DFT results

[HSE06-D3(BJ)//r²SCAN+rVV10] OH-functionalized amorphous SiO2 (4.1 groups/nm²), reaction O-H* + SiMe2Cl2 → O-SiMe2Cl* + HCl (first ligand exchange), 1.45 nm² cell (remark: r2SCAN+rVV10 missed its lab check on barriers; one patch of a glass that a learned potential made): activation energy from the adsorbed state = 1.46 eV, ΔETS (vs. separated reactants) = 0.52 eV, back-reaction barrier from the surface-bound products = 1.22 eV, overall activation energy (maximum energy increase from any state to any later state, including desorption) = 1.46 eV